Computed values

When hexagonal BN(0001) grown on tetragonal InGaSb2(100) [zincblende (110)] is calculated with r²SCAN+rVV10, the work of separation is 0.232 J/m², the shortest distance across is 3.68 Å and the interface dipole is -0.180 eV.
When tetragonal PdHg(101) grown on tetragonal TeO2(101) is calculated with r²SCAN+rVV10, the shortest distance across is 2.38 Å and the interface dipole is 0.345 eV.
We ran r²SCAN+rVV10 with HSE06 band edges on the Ru(0001)/matlockite-type LaOBr(001) interface and found that its electron barrier is 1.56 eV.
We ran HSE06 + spin-orbit coupling on the In0.3125Al0.3125Ga0.375N/AlxGa1−xN (x = 0.3125) interface, coherently strained to (10−10)-oriented ZnO and found that its electron barrier from the first layer into the second is 0.680 eV, its calculated first layer's gap is 2.76 eV and its calculated second layer's gap is 3.51 eV.
When hexagonal Lu(0001) grown on rhombohedral Y2C(0001) is calculated with r²SCAN+rVV10, the work of separation is 2.17 J/m², the shortest distance across is 3.36 Å and the contact potential is -0.341 eV.
We ran r²SCAN+rVV10 on rhombohedral Cr2O3(01-12) grown on cubic MgS(100) and found that its work of separation is 2.14 J/m², its shortest distance across is 2.03 Å and its interface dipole is 0.347 eV.
We ran r²SCAN+rVV10 on Fm-3m CoSi2(111) on R3m MoS2(0001) and found that its shortest distance across is 2.29 Å and its interface dipole is 0.166 eV.
We ran r2SCAN on rhombohedral Mn4Fe3Al (R-3m) and found that its net moment is 1.6 μB/atom.
We ran r²SCAN+rVV10 on cubic Pb(111) grown on rhombohedral Bi2Se3(0001) and found that its shortest distance across is 3.28 Å and its interface dipole is -0.913 eV.
We ran r²SCAN+rVV10 on hexagonal MoSe2(0001) grown on cubic CdSe(111)A and found that its work of separation is 0.339 J/m², its shortest distance across is 3.21 Å and its interface dipole is -0.219 eV.
We ran r²SCAN+rVV10 on orthorhombic NaMgF3(001) grown on trigonal CaMg2Bi2(10-11) and found that its work of separation is 0.586 J/m², its shortest distance across is 1.96 Å and its interface dipole is -1.04 eV.
When a film of cubic Ag(110) on tetragonal CuInSe2(110) is calculated with r²SCAN+rVV10 with HSE06 band edges (remark: this method failed a lab check: a barrier's change between two metals on one substrate), the electron barrier is 0.0260 eV and the hole barrier is 0.716 eV.
We ran r²SCAN with HSE06 band edges on LuSi on SiGe(110) and found that its electron barrier is 0.693 eV and its hole barrier is 0.341 eV.
We ran r2SCAN on rhombohedral ZrFe6Ge4 (R-3m) and found that its shear modulus is 61 GPa and its Young's modulus is 161 GPa.
We ran r²SCAN+rVV10 with HSE06 band edges on monoclinic Ga2S3(010) with a cubic AlSb(110) overlayer and found that its valence offset (film less substrate) is 0.423 eV and its conduction offset (film less substrate) is -1.00 eV.
We ran r2SCAN on Ta3Sn on an amorphous HfO2 substrate (remark: a learned potential made the glass) and found that its work function of the parted electrode is 4.30 eV and its unrelaxed work of separation is 1.25 J/m².
When hexagonal Tl(0001) grown on cubic Ac(111) is calculated with r²SCAN+rVV10, the work of separation is 1.47 J/m², the shortest distance across is 3.33 Å and the contact potential is 0.548 eV.
When cubic HfSb (P213) is calculated with r2SCAN, the shear modulus is 61 GPa and the Young's modulus is 155 GPa.
We ran r²SCAN+rVV10 on cubic Co2FeSi(110) grown on cubic SiGe(110) and found that its shortest distance across is 2.25 Å and its interface dipole is 0.639 eV.
When orthorhombic Cd2GeAs4(001) grown on orthorhombic Sr3GeO(010) is calculated with r²SCAN+rVV10, the shortest distance across is 2.18 Å and the interface dipole is 2.10 eV.
We ran r²SCAN+rVV10 on orthorhombic Ag2GeS3(010) grown on hexagonal ZnO(0001)A and found that its work of separation is 1.22 J/m², its shortest distance across is 1.77 Å and its interface dipole is 0.244 eV.
When the Re(0001)/ZrO2(001) (tetragonal zirconia type) interface is calculated with r²SCAN+rVV10 (remark: this method failed a lab check: a work of adhesion's change between two substrates), the work of separation is 1.52 J/m², the work of adhesion (at most twice the metal's surface energy) is 1.52 J/m² and the contact angle is 122 degrees.
We ran r²SCAN+rVV10 on Pmc21 AlGaN2(100) [wurtzite (11-20)] on C2/c NdNbO4(010) and found that its work of separation is 2.47 J/m², its shortest distance across is 1.80 Å and its interface dipole is 0.201 eV.
When rhombohedral Bi2Te3(0001) grown on tetragonal MgF2(100) is calculated with r²SCAN+rVV10, the work of separation is 0.159 J/m², the shortest distance across is 3.21 Å and the interface dipole is 0.0283 eV.